First-principles data

rev-vdW-DF2 predicts that MoCl4 on C2H5-precovered Mo(110) (3.6 C2H5/nm²) (supercell area of 1.12 nm²) (remark: it may split as it lands) has a net charge of the adsorbed species by Bader analysis of -1.57 e, an adsorption-induced work function change of 1.07 eV and a highest adsorbate normal-mode frequency (harmonic approximation) of 306 cm-1.
r2SCAN+rVV10 predicts that an orthorhombic (Pca2_1) Hf0.5Zr0.5O2(111) ferroelectric capacitor with Ru(0001) electrodes at zero bias (6 cation planes thick, ordered alloy, hcp Ru strained to fit the film, abrupt single-domain model, polarization counted from cubic fluorite, polarized from bottom to top, with one added H atom in the top electrode, one per 45 Å², neutral cell, planes counted from the interface that the polarization points away from) (remark: not checked against measurements) has a defect-induced Δ(E_band − EF) in cation plane 1 of 0.00 eV, a defect-induced Δ(E_band − EF) in cation plane 2 of 0.01 eV, a defect-induced Δ(E_band − EF) in cation plane 3 of 0.01 eV, a defect-induced Δ(E_band − EF) in cation plane 4 of 0.01 eV, a defect-induced Δ(E_band − EF) in cation plane 5 of 0.01 eV and a defect-induced Δ(E_band − EF) in cation plane 6 of 0.00 eV.